Computed values

SiCl2OC(CH3)(CHC(CH3)(O)) adsorbed on Si-terminated PtSi(011) (axes b < a < c) by rev-vdW-DF2 (remark: this method missed its lab check; some starts fell apart, so it may be short-lived) → formation energy against CH4(g), H2O(g), SiH4(g), HCl(g) and H2(g) 0.27 eV
F_O defect in a-In-Ga-Zn-O with a cation ratio of In:Ga:Zn = 3:2:1, on the oxygen site formerly bound to gallium at 1.88 Å, zinc at 1.98 Å and indium at 2.36 and 2.58 Å, Fermi energy at the conduction band edge, with respect to ½F2 and ½O2 by HSE06 (relaxed in HSE06) (remark: a learned potential made the glass; not checked against measurements; one site in one model) → E^f (q = +1) -0.75 eV